Calculated properties

r²SCAN+D3(BJ)-ATM predicts that an O-for-N substitution in La3NTe3 (C2/m) (substituted fraction x = 1/4) has a substitutional energy of -2.48 eV.

PET-OMat-S (machine-learned potential) gives a Zr-for-Mg substitution in MgO2 (magnesium peroxide) (Pa-3) (substituted fraction x = 1/8) a substitutional energy of -2.35 eV.

DFT-HSE06 predicts that a Pt-for-Rh substitution (site 2 of 3) in La2Rh4AgAs3 (C222) (substituted fraction x = 1/12) has a substitutional energy of 0.55 eV.

DFT (LDA) predicts that a Sc-for-Ta substitution in TaFeAs (Pnma) (substituted fraction x = 1/8) (remark: doubtful: it includes the strain energy of another functional's geometry) has a substitutional energy of -1.40 eV.